Simulation summary

Within GGA-PBEsol, the band of the O-H stretch of weakly hydrogen-bonded OH bonded to Si (the higher in wavenumber of 2 such; 2 modes per cell) at the reacting site after the step O-MoOCl3* + H → O-MoOCl2* + HCl (earlier: MoOCl4 binds at O-H and loses Cl as HCl) on α-cristobalite SiO2(101) surface with 4.9 single silanol groups per nm² (1.6 nm² surface cell) (remark: such values missed their lab check in r2SCAN+rVV10; the product may have lower forms) is found to have a harmonic freq. (intensity-weighted avg.) of 3574 cm^-1.